First-principles data

1. triclinic RbPH in #1, at the lattice parameters of CsPH: r2SCAN meta-GGA effective mass of electrons 0.55 m₀